Simulation summary

- adsorbed Ag5 cluster on fully H-capped 4H-SiC(0001) (one Si–H bond per top-layer Si), lowest form found, unreacted with the surface: rev-vdW-DF2 (remark: the same calculation in r2SCAN+rVV10 missed its lab check; a cluster changed between flat and heaped in this method; the flat form isn't level) cluster binding energy per atom vs. separated adatoms on the surface (positive = bound) 1.16 eV, binding energy of one atom to the rest of the adsorbed cluster, relative to an isolated adatom (positive if bound) 1.37 eV, energy per atom relative to the bulk metal 1.36 eV, per-atom atomisation energy of the adsorbed cluster into gas-phase atoms, leaving the clean slab 1.41 eV, fragmentation energy, N → 3 + 2 atoms, both fragments adsorbed 1.45 eV
- gaseous CF3COF, name: trifluoroacetyl fluoride: ωB97M-V//ωB97X-D3(BJ) C 2p character of the excess-electron orbital in the relaxed anion 40 %, O 2p character of the excess-electron orbital in the relaxed anion 32 %, F 2p character of the excess-electron orbital in the relaxed anion 10 %, C 2s character of the excess-electron orbital in the relaxed anion 9 %, excess-electron orbital weight outside the occupied free-atom shells (relaxed anion) 8 %, RMS radius of the excess-electron orbital in the relaxed anion 1.5 angstrom
- brookite TiO2 with 3 Ce for Ti in 8 formula units, one quasi-random cell, stress-free, space group P1: r2SCAN+rVV10 (remark: not checked against measurements; the brookite cell is partly reconstructed; the brookite cell's phonons weren't tested) smallest lattice constant 5.331 angstrom, middle lattice parameter 5.488 angstrom, max(a, b, c) 9.728 angstrom, V/f.u. 35.52 Å³, greatest distance of any atom from its ideal site 1.36 angstrom
- amorphous In-Zn mixed oxide with a molar In-to-Zn ratio of 1:1, nearest metal to an H on metal at an O vacancy holding two H (charge 0): LAK on r2SCAN geometries (remark: such values missed their lab check, which had only other elements; a learned potential made the glass; most sites include a lasting rearrangement of the glass) absolute value of C_Q(¹¹⁵In), averaged over 5 In-occupied sites 264 MHz, smallest absolute ¹¹⁵In quadrupole coupling constant C_Q among 5 sites where the atom is In 101 MHz, maximum magnitude of the ¹¹⁵In quadrupolar coupling constant C_Q over 5 In sites 393 MHz, site-to-site variation in the absolute ¹¹⁵In quadrupole coupling constant C_Q (1σ, 5 indium sites) 108 MHz
- hydroxylated α-Al2O3(0001), with 15.3 bridging OH per nm², surface O atom (bonded to H and 2 Al, and to Al of the adsorbate; donating 2 H bonds to O; 0.1 Å above the adsorbate-free surface's top heavy atom) beside the adsorbed product of the step O-AlMe2* + O3 → O-AlMe(CH2-OOOH)* (earlier: AlMe3 monomer binds at O-H and loses Me as CH4), coverage 0.73 per nm²: PBEsol ΔSCF on r2SCAN+rVV10 geometries (remark: its lab check passed, but had no case like this; the product may have lower forms) O 1s binding energy (referenced to the vacuum level of the adsorbate-free surface, calibrated to one measured line) 535.90 eV, oxygen 1s core-electron binding energy shift (ΔCEBE) from the same level in the substrate 1.56 eV
- amorphous phase of In-Ga-Zn-O with 1:1:2 cation stoichiometry, O atom (neighbours Zn at 1.90 Å (which has 4 O), Zn at 1.91 Å (4 O), Zn at 1.97 Å (4 O); 3.0 Å from the defect) at an O vacancy holding one H (charge -1; as H on metal; the missing O was bonded to 2 Ga and 1 Zn; nearest metals Ga at 1.6 Å, Zn at 2.0 Å, In at 3.0 Å, Zn at 3.2 Å and Zn at 3.4 Å): DFT (r2SCAN) (remark: not checked against measurements; a learned potential made the glass; it may ionize in a larger cell; metals trap two of the electrons, and in HSE06 such forms are almost never as stable as charge +1; includes a lasting rearrangement of the glass; without the cell's charged background, about 0.2 eV higher per unit of positive charge; with the core hole its sign may differ) initial-state ΔBE(O 1s) vs. the O mean in the defect-free film -0.65 eV, initial-state contribution to the O 1s binding energy shift, referenced to the same atom with no defect present -0.57 eV
- O_i in a-In-Ga-Zn-O (In:Ga:Zn = 2:3:1), at a site where it rests at charge 0 as a peroxide ion, with O bonded to In at 2.11 Å, In at 2.17 Å, and O bonded to In at 2.12 Å, In at 2.12 Å: HISS (remark: a learned potential made the glass; not checked against measurements, and a related check on crystals missed; a single hole may be bound too weakly; one site in one model; a lower form of another sort isn't counted) (0/-1) CTL below the CBM 1.39 eV, (-1/-2) CTL below the CBM 2.09 eV, (0/-1) CTL above the VBM 2.09 eV, (-1/-2) CTL above the VBM 1.39 eV
- gas-phase reaction BH2F → BHF + H: a collision-limit estimate on r2SCAN-D4//PBE0-D3(BJ) with Lindemann falloff (remark: not checked against measurements) log10(k_max / s⁻¹) at 300 °C in 100 Pa N2, with k_max an upper bound on the rate constant -26.1
- amorphous Si3N4 with 4.3 NH2 and 4.3 NH per 100 Å² of surface, reaction Co(CO)3(NO) → Co(CO)2(NO)* + CO, 1.16 nm² cell: ωB97M-V//r2SCAN+rVV10 (remark: r2SCAN+rVV10 missed its lab check on barriers; its edge-sharing tetrahedra may be unusually reactive; its electronic state is in doubt; one patch of a glass that a learned potential made; the slab has a lower form) saddle-point energy relative to the isolated reactants 0.37 eV
- reactant complex of the gas-phase oxidative addition RhCp(CO) + SiH2Cl2 → Rh(SiH2Cl)CpCl(CO), singlet: r2SCAN-D4//ωB97X-D3(BJ) (remark: not checked against measurements) ΔH_298 with respect to the isolated reactants -77.3 kJ mol⁻¹
- α-cristobalite SiO2(101) with 4.9 single silanols per nm², ordered monolayer of the silanetriol C12H28O3Si (O-H* + R-Si(OH)3 → O-Si(OH)2R* + H2O, R = dodecyl), 4.9 molecules per nm², 2 per cell: rev-vdW-DF2 (remark: this kind of calculation missed its lab check; such changes were mostly too negative; the silanes aren't cross-linked) work function change upon coating (vacuum level shift, no band bending) -0.09 eV
- a-InGaZnO4 with 6.9 OH/nm², reaction O-H* + O-SiMe2(NMe2)* → (O)2SiMe2* + HNMe2 (later ligand exchange; following O-H* + SiMe2(NMe2)2 → O-SiMe2(NMe2)* + HNMe2; the grafted Si is bonded to one O of the surface), 1.16 nm² cell: RPBE//r2SCAN+rVV10 (remark: not checked against measurements; one patch of a glass that a learned potential made) ΔE_rxn (separated products, best site found) -0.47 eV